Calculated properties

- MgSi2O5 (No. 63): PBEsol V/N 9.5 Å³ per atom
- Mg3CrO6 (R3): OFR2 V/N 9.9 Å³ per atom
- VNiGe (No. 129): PBEsol V/N 12.8 Å³ per atom
- MgHg2Se3 (No. 9): PBEsol V/N 28.0 Å³ per atom
- Hg2Mg4SeTe5 (No. 156): WC V/N 32.5 Å³ per atom
- CuB2SiO6 (No. 148): PBEsol V/N 8.2 Å³ per atom
- Mo4Cu3 (No. 69), [001] axis strained uniaxially by +2.4%: PET-OMAD-S (machine-learned potential) V/N 13.8 Å³ per atom
- Ag2Al (Cmmm), +1% uniaxial strain along [010]: PBEsol V/N 16.1 Å³ per atom
- AgPb2As3 (No. 9): r²SCAN V/N 29.8 Å³ per atom
- Al2WO6 (No. 162): r²SCAN V/N 9.3 Å³ per atom
- FeCoPt5 (R3m): PBEsol V/N 14.1 Å³ per atom
- CuInSnTe4 (I-4): PBEsol V/N 31.4 Å³ per atom
- Hg4SeS (R-3m): PBEsol V/N 23.0 Å³ per atom
- K2AgMnBr6 (No. 12), antiferromagnetic order between adjacent (110) planes: r²SCAN V/N 29.9 Å³ per atom
- BaSP2O8 (C2/m): MS0 V/N 13.4 Å³ per atom
- WAs (P63/mmc): mBEEF V/N 15.2 Å³ per atom